Simulation summary

1. monoclinic Ba₈RhIr₂ (space group C2/m, monoclinic): r2SCAN+rVV10 heat of formation -0.14 eV/atom
2. KPbBiCl6 (space group P-31c): r2SCAN+rVV10 heat of formation -1.53 eV/atom
3. orthorhombic Ra₂AgF₈ (space group Immm, orthorhombic): DFT (r2SCAN) heat of formation -2.69 eV/atom
4. cubic perovskite BaRuO₃: DFT (r2SCAN) heat of formation -2.02 eV/atom
5. Ba2GeBr6 (space group P21/c): r2SCAN+rVV10 heat of formation -1.88 eV/atom
6. monoclinic SrTeSe₂ (space group Pm, monoclinic): r2SCAN+rVV10 heat of formation -1.16 eV/atom
7. orthorhombic MgZrZnGa (space group Pmmm, orthorhombic): DFT (r2SCAN) heat of formation -0.40 eV/atom
8. tetragonal Mg₄AuGe (space group P4/mmm, tetragonal): DFT (r2SCAN) heat of formation -0.37 eV/atom
9. orthorhombic Ca₃MgGa₃ (space group Cmcm, orthorhombic): DFT (r2SCAN) heat of formation -0.43 eV/atom
10. rhombohedral Rb₈OBr₃Cl₃ (space group R-3m, rhombohedral): r2SCAN+rVV10 heat of formation -1.92 eV/atom
11. Ce4Si2O7S3 (space group I41/amd): DFT (r2SCAN) heat of formation -3.15 eV/atom
12. KVCl3 (space group P63/mmc): r2SCAN+U+rVV10 heat of formation -1.89 eV/atom; vs experiment: KVCl3 (phase not stated): formation enthalpy -235.1 kcal/mol, or -2.039 eV/atom